r2SCAN+rVV10 predicts that polar orthorhombic (Pca21) HfO₂ with Sc on 3.12% of the cation sites and P on 3.12% of the cation sites (fully relaxed, single Hf₃₀ScPO₆₄ SQS) has a mean q_B(Sc) of 2.13 e, a mean q_B(Hf) of 2.73 e, a mean q_B(P) of 3.83 e and a mean q_B(O) of -1.37 e. r2SCAN+rVV10 gives non-polar orthorhombic (Pbcn) Hf0.5Zr0.5O2 with Sc on 3.12% of the cation sites and H on 1.56% of the anion sites (stress-free, one quasi-random Zr16Hf15ScO63H cell) a mean q_B(Sc) of 2.12 e, a mean q_B(Hf) of 2.73 e, a mean q_B(Zr) of 2.70 e, a mean q_B(O) of -1.36 e and a mean q_B(H) of -0.67 e.